rev-vdW-DF2 predicts that the reaction Zr(cyclo[CCHCHCHCH])Cl3* → ZrCl3* + cyclo[CCHCHCHCH]* on Al-terminated D023-ZrAl3(110) has a zirconium-carbon distance in the activated complex (bond being broken) of 4.09 Å, an imaginary frequency of the transition state (magnitude, rigid slab) of 33 1/cm and a ZPVE correction to the forward barrier height of -0.05 eV.